Calculated properties

At the r²SCAN level, As incorporated on the Si sublattice in tetragonal CaZn₂Si₂ in No. 139 (1 of 10 replaced) shows an electronic density of states near the Fermi level (within about 0.4 eV) of 0.251 states/eV per atom.

According to HSE12s, the (0001) surface of rhombohedral Ti₃Mo₂ in No. 166 (4.6-Å-thick slab) has a work function of 3.57 eV.

At the rev-vdW-DF2 level, Au incorporated on the Pt sublattice in hexagonal Pt₂Si₃ in No. 194 (1 of 16 replaced) (remark: doubtful: it includes the strain energy of another functional's geometry) shows a substitution energy E_sub of 1.65 eV.

At the r²SCAN level, a neutral Sn vacancy defect in tetragonal BaIr₂Sn₂ in No. 139 (25-atom host supercell) shows a mean outward relaxation of the nearest neighbours around the defect of -0.352 Å and a maximum atomic displacement in the host lattice of 0.369 Å.

According to LDA, a neutral Si vacancy defect (site 3 of 4) in tetragonal Ge₅Si₇ in No. 115 (48-atom host supercell) has a computed gap between the highest occupied and lowest unoccupied levels of 0.000 eV.

According to r²SCAN, rhombohedral Sr₃VPO₈ in No. 160 (remark: doubtful) has a hole effective mass (harmonic mean over directions) of 2.493 mₑ.

According to SevenNet-0 (machine-learned potential), the (10-10) surface of Ca2Pd6As3 in P-62m (12.6 Å film) has a specific surface energy of 0.68 J m-2.

At the PET-OMAD-S (machine-learned potential) level, the (1 0 1) surface of tetragonal Y₅RhPd₄ in No. 123 (13.5-Å-thick slab) shows a specific surface energy of 1.39 J m-2.

At the HSE06 level, the (0 0 1) surface of orthorhombic CoGa₂Al₆ in No. 71 (18.7-Å-thick slab) shows a computed bandgap of 0.00 eV.

According to r²SCAN, Ni incorporated on the Pt sublattice in trigonal Ir₂Pt in No. 164 (1 of 9 replaced) has a lattice parameter a of 2.734 Å, a lattice constant c of 6.677 Å, a mean dopant–neighbour distance over the 12 closest atoms of 2.715 Å and a volumetric strain based on volume per atom of -1.072 %.

At the r²SCAN level, the (001) surface of PdIn4 in P4/nbm (5.8 Å film) (remark: doubtful: the k-mesh, or the interpolation on it, may be too coarse) shows a work function of 4.15 eV.

According to PBEsol, P incorporated on the Se sublattice (3-fold site) in monoclinic Bi₂Se₃O₁₀ in No. 15 (1 of 6 replaced) has a total spin magnetic moment of the cell of 1 Bohr magnetons and a largest local spin magnetic moment μ_spin of 0.184 Bohr magnetons.

At the mBEEF level, orthorhombic Cu₆SbAsSe₈ in No. 38 shows an electronic density of states near the Fermi level (within about 0.4 eV) of 0.511 states/eV per atom.

At the HSE06 level, a neutral Pt vacancy (next to 10 Pt and 2 Rh) in Rh2Pt7 in P-31m (27-atom cell) shows an electronic density of states near the Fermi level (within about 0.4 eV) of 1.060 states/eV per atom.

At the r²SCAN level, tetragonal ScTiPd₂ in No. 123 shows an electronic density of states near the Fermi level (within about 0.4 eV) of 1.040 states/eV per atom.

According to HSE06, neutral Ga on the Mg site in trigonal Sr₃Mg₂Au₄Ga₂ in No. 164 (33-atom host supercell) has an electronic density of states near the Fermi level (within about 0.4 eV) of 0.458 states/eV per atom.